Calculated properties

adsorbed atomic Cl on substrate-free monolayer WS<sub>2</sub>, adsorbate density 0.72 nm^-2
functional: r²SCAN+rVV10
shortest Cl(adsorbate)-S(surface) bond length: 2.46 Å